DFT results

Q: What does LDA give for Pb5Ge2Si5 (space group P3m1)?
A: The E$_{f}$ is 0.2 eV/atom.